Calculated properties

rMS-RPBEl run on PdPtSn2 (Pmn21) finished: energy of formation = -0.58 eV/atom
HSE06 run on BaCrSO (#11) finished: largest spin moment on one atom = 3.043 μB